With ωB97M-V//ωB97X-D3(BJ), we obtain for gaseous SbCl2(OtBu) (name: (tert-butoxo)dichloroantimony) (remark: not checked against measurements; the ion is at best metastable) an adiabatic ionization energy (AIE) of 9.37 eV.
With r2SCAN-D4//ωB97X-D3(BJ), we obtain for gaseous CrO2(OEt)2 (name: diethoxodioxochromium) (remark: not checked against measurements; the double hybrid and the other functionals disagree; the ion is at best metastable) an adiabatic ionization energy (AIE) of 9.53 eV.
With B2GP-PLYP-D3(BJ)//ωB97X-D3(BJ), we obtain for gaseous Ni(allyl)(hfac) (name: (allyl)(hexafluoroacetylacetonato)nickel) (remark: not checked against measurements) an IP_ad (cation rearranges during geometry optimization) of 8.24 eV, a vertical electron affinity (VEA) of 0.67 eV, an adiabatic EA of 1.15 eV and an anion VDE of 1.41 eV.
With ωB97M-V//ωB97X-D3(BJ), we obtain for gaseous SMe (name: methanethiyl radical) (remark: not checked against measurements) an IP_ad (cation rearranges during geometry optimization) of 7.86 eV.
Calculations on gaseous MoF5(NiPr2) (name: (diisopropylamido)pentafluoromolybdenum) with r2SCAN-D4//ωB97X-D3(BJ) (remark: not checked against measurements; the ion is at best metastable) yield an adiabatic ionization energy (AIE) of 8.79 eV.